Computed values

Task: estimate the r²SCAN result for Ni4Mg8La (I4/mmm).
Answer: interband ε2 (3 eV) 10 and interband ε2 (5 eV) 4.4

Q: What does r²SCAN give for La2Pt6AlGe (C2/m)?
A: The interband ε2 (0.5 eV) is 67, the interband ε2 (0.75 eV) is 46, the interband ε2 (1 eV) is 35, the interband ε2 (1.25 eV) is 28, the interband ε2 (1.5 eV) is 25 and the interband ε2 (2 eV) is 25.

Q: What does r²SCAN give for AlCuSr (C2/m)?
A: The interband ε2 (3 eV) is 5.3 and the interband ε2 (5 eV) is 4.1.

Q: What does r²SCAN give for GaInAg2Ba (Imm2)?
A: The interband ε2 (3 eV) is 7.2 and the interband ε2 (5 eV) is 4.7.

Task: estimate the r²SCAN result for ErSi (Pnma).
Answer: interband ε2 (0.5 eV) 13, interband ε2 (0.75 eV) 21, interband ε2 (1 eV) 24, interband ε2 (1.25 eV) 16, interband ε2 (1.5 eV) 14 and interband ε2 (2 eV) 13

Task: estimate the r²SCAN result for Ag2RhY3 (P-3m1).
Answer: interband ε2 (3 eV) 8.2 and interband ε2 (5 eV) 8.8

Task: estimate the r²SCAN result for Rh5TaMg4 (P4/mmm).
Answer: interband ε2 (3 eV) 10 and interband ε2 (5 eV) 8.7

Task: estimate the r²SCAN result for AgPd2Ge4 (R-3m).
Answer: interband ε2 (3 eV) 10 and interband ε2 (5 eV) 6.0

Task: estimate the r²SCAN result for Zn2CuLa8 (C2/m).
Answer: interband ε2 (0.5 eV) 102, interband ε2 (0.75 eV) 65, interband ε2 (1 eV) 52, interband ε2 (1.25 eV) 44, interband ε2 (1.5 eV) 37 and interband ε2 (2 eV) 23

Q: What does r2SCAN+rVV10 give for Bi4Pd (P4/nbm)?
A: The interband ε2 (0.5 eV) is 87, the interband ε2 (0.75 eV) is 60, the interband ε2 (1 eV) is 50, the interband ε2 (1.25 eV) is 40, the interband ε2 (1.5 eV) is 30 and the interband ε2 (2 eV) is 32.

Q: What does r²SCAN give for Pt3NiLa2Ge4 (P-4m2)?
A: The interband ε2 (0.5 eV) is 68, the interband ε2 (0.75 eV) is 42, the interband ε2 (1 eV) is 30, the interband ε2 (1.25 eV) is 24, the interband ε2 (1.5 eV) is 17 and the interband ε2 (2 eV) is 11.

Task: estimate the r2SCAN+rVV10 result for LaIn2Bi (P4/mmm).
Answer: interband ε2 (0.5 eV) 82, interband ε2 (0.75 eV) 54, interband ε2 (1 eV) 42, interband ε2 (1.25 eV) 32, interband ε2 (1.5 eV) 29 and interband ε2 (2 eV) 15

Task: estimate the r²SCAN result for PtNiLa2 (P2_1/m).
Answer: interband ε2 (0.5 eV) 39, interband ε2 (0.75 eV) 21, interband ε2 (1 eV) 15, interband ε2 (1.25 eV) 16, interband ε2 (1.5 eV) 22 and interband ε2 (2 eV) 19

Q: What does r²SCAN give for InNi2Ce2 (P4/mbm)?
A: The interband ε2 (3 eV) is 19 and the interband ε2 (5 eV) is 7.9.

Q: What does r²SCAN give for EuBe13 (Fm-3c)?
A: The interband ε2 (0.5 eV) is 61, the interband ε2 (0.75 eV) is 39, the interband ε2 (1 eV) is 28, the interband ε2 (1.25 eV) is 32, the interband ε2 (1.5 eV) is 25 and the interband ε2 (2 eV) is 18.

Task: estimate the r²SCAN result for SrYZn2 (P4/mmm).
Answer: interband ε2 (3 eV) 11 and interband ε2 (5 eV) 3.6

Task: estimate the r²SCAN result for In4CuPd (P4/mmm).
Answer: interband ε2 (3 eV) 6.5 and interband ε2 (5 eV) 4.5

Q: What does r²SCAN give for AuBa2Ge3 (Fmmm)?
A: The interband ε2 (3 eV) is 12 and the interband ε2 (5 eV) is 6.8.

Q: What does r²SCAN give for Os6La4O19 (I23)?
A: The interband ε2 (3 eV) is 2.8 and the interband ε2 (5 eV) is 2.8.

Q: What does r²SCAN give for Ga3PtRhSc3Ge (P-6)?
A: The interband ε2 (0.5 eV) is 26, the interband ε2 (0.75 eV) is 26, the interband ε2 (1 eV) is 28, the interband ε2 (1.25 eV) is 20, the interband ε2 (1.5 eV) is 25 and the interband ε2 (2 eV) is 22.

Task: estimate the r²SCAN result for Ga2Au6Ag (Amm2).
Answer: interband ε2 (3 eV) 8.0 and interband ε2 (5 eV) 5.2

Q: What does r²SCAN give for SnAgZr (P6_3mc)?
A: The interband ε2 (3 eV) is 15 and the interband ε2 (5 eV) is 11.

Q: What does r²SCAN give for SnPt4Sr2As3 (P-4m2)?
A: The interband ε2 (0.5 eV) is 70, the interband ε2 (0.75 eV) is 31, the interband ε2 (1 eV) is 25, the interband ε2 (1.25 eV) is 20, the interband ε2 (1.5 eV) is 16 and the interband ε2 (2 eV) is 11.

Q: What does r²SCAN give for Chevrel phase Mo6HoS8?
A: The interband ε2 (3 eV) is 14 and the interband ε2 (5 eV) is 12.